Crystal  Space group  Theory  Remark  Theoretical band gap [eV]
ScGe2BiTe5  P3m1  TASK  -  0.8
AuFe2MoN  P4/mmm  LAK  doubtful  0.0